Calculated properties

1. an intermediate of the gas-phase ligand exchange TaHF4 + BH3 → TaH2F3 + BH2F, singlet, with both the old and the new bonds: ωB97X-D3(BJ) Ta–F distance (bond broken in the reaction) 2.08 Å, tantalum-fluorine bond order from Mayer analysis for the bond that the reaction breaks 0.50, B–H distance (bond broken in the reaction) 1.31 Å, boron-hydrogen bond order from Mayer analysis for the bond that the reaction breaks 0.50, d(Ta–H) for the bond formed by the reaction 1.94 Å, Mayer bond index of the Ta-H bond that the reaction creates 0.46
2. reactant complex (RC) of the protolysis TaClF4(g) + HCl(g) → TaCl2F3(g) + HF(g), multiplicity = 1: ωB97X-D3(BJ) Ta–F distance (bond broken in the reaction) 1.88 Å, tantalum-fluorine bond order from Mayer analysis for the bond that the reaction breaks 1.00, H–Cl distance (bond broken in the reaction) 1.29 Å, hydrogen-chlorine bond order from Mayer analysis for the bond that the reaction breaks 0.95, d(Ta–Cl) for the bond formed by the reaction 2.82 Å, Mayer bond index of the Ta-Cl bond that the reaction creates 0.27